Calculated properties

r²SCAN gives a Ga atom (neighbours O at 1.81, 1.82 and 1.84 Å; nearest metal In at 3.03 Å; 2.0 Å from the defect) at an O vacancy (charge +1; the missing O was bonded to 2 In and 1 Ga; nearest metals In at 1.8 Å, Ga at 2.0 Å, Zn at 3.0 Å, In at 3.1 Å and Ga at 3.4 Å) in low-density a-InGaZnO4 model with ρ = 4.75 g·cm⁻³ (remark: a learned potential made the glass; this form is never the stable one in HSE06) an integrated s spin density within the atom's PAW sphere of 0.039 electrons, a spin-up minus spin-down p occupancy of the atom's PAW sphere of 0.073 electrons and a d spin density integrated over the atom's PAW sphere of 0.014 electrons.
r²SCAN predicts that an O atom (neighbours Zn at 1.98 Å (which has 4 O), Zn at 2.00 Å (4 O), In at 2.17 Å (6 O), In at 2.22 Å (6 O); 4.87 Å from the defect) at interstitial H (charge 0; as H on metal; nearest metals Zn at 1.7 Å, Zn at 2.0 Å, Ga at 2.6 Å, Ga at 3.3 Å and In at 3.3 Å) in amorphous In-Ga-Zn oxide (In:Ga:Zn = 1:1:2) (remark: a learned potential made the glass; the structure isn't a minimum in HSE06; this form is never the stable one in HSE06) has an integrated s spin density within the atom's PAW sphere of 0.001 electrons and a spin-up minus spin-down p occupancy of the atom's PAW sphere of 0.054 electrons.
LAK on r2SCAN geometries gives an In atom (neighbours O at 2.07, 2.10 and 2.14 Å; nearest metal Zn at 2.90 Å; 1.77 Å from the defect) with the most spin in its sphere at an O vacancy (charge +1; the missing O was bonded to 2 In and 2 Zn; nearest metals In at 1.8 Å, Zn at 2.3 Å, Zn at 2.6 Å, In at 2.6 Å and Zn at 3.3 Å) in amorphous In-Zn mixed oxide with a molar In-to-Zn ratio of 2:1 (remark: a learned potential made the glass; it may ionize in a larger cell; this form is never the stable one in HSE06) an integrated s spin density within the atom's PAW sphere of 0.143 electrons, a spin-up minus spin-down p occupancy of the atom's PAW sphere of 0.089 electrons and a d spin density integrated over the atom's PAW sphere of 0.000 electrons.
r²SCAN predicts that an O atom (neighbours Ga at 1.86 Å (which has 4 O), In at 2.12 Å (3 O), In at 2.17 Å (6 O); 3.28 Å from the defect) at an O vacancy (charge +1; the missing O was bonded to 1 In and 2 Ga; nearest metals In at 1.6 Å, Ga at 2.6 Å, Ga at 3.1 Å, Zn at 3.3 Å and Ga at 3.4 Å) in amorphous multicomponent oxide with In, Ga and Zn cations in a mole ratio of 1:4:1 (remark: a learned potential made the glass; this form is never the stable one in HSE06) has an integrated s spin density within the atom's PAW sphere of 0.007 electrons and a spin-up minus spin-down p occupancy of the atom's PAW sphere of 0.047 electrons.
r²SCAN gives an O atom (neighbours Ga at 1.86 Å (which has 4 O), Ga at 1.89 Å (4 O), Ga at 1.93 Å (4 O); 1.45 Å from the defect) at an O vacancy (charge +1; the missing O was bonded to 3 Ga; nearest metals Ga at 1.7 Å, Ga at 1.8 Å, Ga at 2.1 Å, Ga at 3.1 Å and Ga at 3.1 Å) in amorphous form of Ga2O3 (remark: a learned potential made the glass; this form is never the stable one in HSE06) an integrated s spin density within the atom's PAW sphere of 0.016 electrons and a spin-up minus spin-down p occupancy of the atom's PAW sphere of 0.063 electrons.
HSE06 on r2SCAN geometries predicts that an O atom (neighbours Zn at 1.92 Å (which has 3 O), Zn at 1.94 Å (4 O), Zn at 2.00 Å (4 O), Zn at 2.15 Å (5 O); 3.61 Å from the defect) at an O vacancy (charge +1; the missing O was bonded to 5 Zn; nearest metals Zn at 2.2 Å, Zn at 2.2 Å, Zn at 2.3 Å, Zn at 2.4 Å and Zn at 2.7 Å) in amorphous Ga-Zn mixed oxide with a molar Ga-to-Zn ratio of 1:5 (remark: a learned potential made the glass; it may ionize in a larger cell; this form is never the stable one in HSE06) has an integrated s spin density within the atom's PAW sphere of 0.005 electrons and a spin-up minus spin-down p occupancy of the atom's PAW sphere of 0.046 electrons.
r²SCAN predicts that a Ga atom (neighbours O at 1.83, 1.88 and 1.89 Å; nearest metal Zn at 2.84 Å; 1.58 Å from the defect) with the most spin in its sphere at an O vacancy (charge +1; the missing O was bonded to 1 In and 2 Ga; nearest metals Ga at 1.6 Å, Ga at 2.0 Å, In at 2.5 Å, Zn at 3.4 Å and Zn at 3.5 Å) in amorphous multicomponent oxide with In, Ga and Zn cations in a mole ratio of 2:1:2 (remark: a learned potential made the glass; the structure isn't a minimum in HSE06; it may ionize in a larger cell; this form is never the stable one in HSE06) has an integrated s spin density within the atom's PAW sphere of 0.139 electrons, a spin-up minus spin-down p occupancy of the atom's PAW sphere of 0.128 electrons and a d spin density integrated over the atom's PAW sphere of 0.001 electrons.
r²SCAN predicts that an O atom (neighbours Zn at 1.85 Å (which has 4 O), Zn at 1.93 Å (4 O), In at 2.12 Å (6 O); 2.59 Å from the defect) at interstitial H (charge 0; as H on metal; nearest metals Zn at 1.7 Å, In at 1.9 Å, In at 3.4 Å, In at 3.5 Å and Zn at 3.6 Å) in amorphous multicomponent oxide with In, Ga and Zn cations in a mole ratio of 3:1:1 (remark: a learned potential made the glass; the structure isn't a minimum in HSE06; this form is never the stable one in HSE06) has an integrated s spin density within the atom's PAW sphere of 0.004 electrons and a spin-up minus spin-down p occupancy of the atom's PAW sphere of 0.113 electrons.
HSE06 on r2SCAN geometries predicts that an O atom (neighbours Ga at 1.84 Å (which has 3 O), In at 2.06 Å (6 O), Zn at 2.10 Å (5 O); 3.15 Å from the defect) at an O vacancy (charge +1; the missing O was bonded to 2 In and 2 Ga; nearest metals Ga at 1.9 Å, In at 2.3 Å, Ga at 2.5 Å, In at 2.8 Å and In at 3.6 Å) in amorphous multicomponent oxide with In, Ga and Zn cations in a mole ratio of 2:3:1 (remark: a learned potential made the glass; it may ionize in a larger cell; this form is never the stable one in HSE06) has an integrated s spin density within the atom's PAW sphere of 0.005 electrons and a spin-up minus spin-down p occupancy of the atom's PAW sphere of 0.048 electrons.
HSE06 on r2SCAN geometries gives an O atom (neighbours Ga at 1.82 Å (which has 3 O), Ga at 1.93 Å (4 O), Zn at 2.11 Å (4 O); 1.92 Å from the defect) at an O vacancy (charge +1; the missing O was bonded to 3 Ga; nearest metals Ga at 1.7 Å, Ga at 1.8 Å, Ga at 1.9 Å, Zn at 3.5 Å and Zn at 3.5 Å) in amorphous multicomponent oxide with In, Ga and Zn cations in a mole ratio of 1:3:2 (remark: a learned potential made the glass; this form is never the stable one in HSE06) an integrated s spin density within the atom's PAW sphere of 0.007 electrons and a spin-up minus spin-down p occupancy of the atom's PAW sphere of 0.077 electrons.
LAK on r2SCAN geometries predicts that an O atom (neighbours Zn at 1.98 Å (which has 4 O), Zn at 2.07 Å (5 O), Zn at 2.08 Å (4 O), In at 2.22 Å (5 O); H at 2.21 Å; 2.21 Å from the defect) at interstitial H (charge 0; as H on metal; nearest metals Zn at 1.7 Å, Zn at 2.0 Å, Zn at 2.2 Å, Zn at 2.7 Å and Zn at 2.8 Å) in amorphous In-Zn mixed oxide with a molar In-to-Zn ratio of 1:3 (remark: a learned potential made the glass; the structure isn't a minimum in HSE06; this form is never the stable one in HSE06) has an integrated s spin density within the atom's PAW sphere of 0.008 electrons and a spin-up minus spin-down p occupancy of the atom's PAW sphere of 0.157 electrons.
HSE06 on r2SCAN geometries gives an O atom (neighbours Zn at 2.02 Å (which has 4 O), In at 2.11 Å (4 O), In at 2.24 Å (6 O), In at 2.30 Å (6 O); 5.44 Å from the defect) at an O vacancy (charge +1; the missing O was bonded to 2 In, 1 Ga and 1 Zn; nearest metals In at 2.4 Å, In at 2.4 Å, Zn at 2.5 Å, Ga at 2.7 Å and Ga at 3.2 Å) in amorphous multicomponent oxide with In, Ga and Zn cations in a mole ratio of 2:1:3 (remark: a learned potential made the glass; it may ionize in a larger cell; this form is never the stable one in HSE06) an integrated s spin density within the atom's PAW sphere of 0.008 electrons and a spin-up minus spin-down p occupancy of the atom's PAW sphere of 0.064 electrons.
HSE06 on r2SCAN geometries predicts that an O atom (neighbours Zn at 2.07 Å (which has 4 O), In at 2.08 Å (5 O), In at 2.11 Å (6 O), Zn at 2.21 Å (5 O); 2.52 Å from the defect) at interstitial H (charge 0; as H on metal; nearest metals Zn at 1.7 Å, Zn at 1.8 Å, Zn at 2.9 Å, In at 3.1 Å and Zn at 3.2 Å) in amorphous In-Zn oxide (In:Zn = 1:2) (remark: a learned potential made the glass; this form is never the stable one in HSE06) has an integrated s spin density within the atom's PAW sphere of 0.005 electrons and a spin-up minus spin-down p occupancy of the atom's PAW sphere of 0.091 electrons.
LAK on r2SCAN geometries predicts that a Ga atom (neighbours O at 1.90, 1.91, 1.99, 2.00 and 2.07 Å; nearest metal Ga at 3.05 Å; 4.89 Å from the defect) at an O vacancy (charge +1; the missing O was bonded to 3 Ga; nearest metals Ga at 1.2 Å, Ga at 1.8 Å, Ga at 3.3 Å, Ga at 3.6 Å and Ga at 3.6 Å) in amorphous In-Ga mixed oxide with a molar In-to-Ga ratio of 1:5 (remark: a learned potential made the glass; this form is never the stable one in HSE06) has an integrated s spin density within the atom's PAW sphere of 0.005 electrons, a spin-up minus spin-down p occupancy of the atom's PAW sphere of 0.003 electrons and a d spin density integrated over the atom's PAW sphere of 0.000 electrons.
LAK on r2SCAN geometries predicts that an O atom (neighbours In at 2.09 Å (which has 4 O), In at 2.19 Å (5 O), In at 2.37 Å (6 O), In at 2.46 Å (6 O); 2.35 Å from the defect) at an O vacancy (charge +1; the missing O was bonded to 4 In; nearest metals In at 2.0 Å, In at 2.2 Å, In at 2.3 Å, In at 2.7 Å and In at 3.4 Å) in amorphous form of In2O3 (remark: a learned potential made the glass; it may ionize in a larger cell; this form is never the stable one in HSE06) has an integrated s spin density within the atom's PAW sphere of 0.004 electrons and a spin-up minus spin-down p occupancy of the atom's PAW sphere of 0.048 electrons.
HSE06 on r2SCAN geometries gives a Zn atom (neighbours O at 1.97, 1.98, 2.04, 2.06 and 2.15 Å; nearest metal Zn at 2.81 Å; 3.72 Å from the defect) at interstitial H (charge 0; as H on metal; nearest metals Zn at 1.8 Å, Zn at 1.8 Å, In at 3.6 Å, In at 3.6 Å and Zn at 3.6 Å) in amorphous In-Zn mixed oxide with a molar In-to-Zn ratio of 1:1 (remark: a learned potential made the glass; this form is never the stable one in HSE06) an integrated s spin density within the atom's PAW sphere of -0.001 electrons, a spin-up minus spin-down p occupancy of the atom's PAW sphere of 0.000 electrons and a d spin density integrated over the atom's PAW sphere of 0.003 electrons.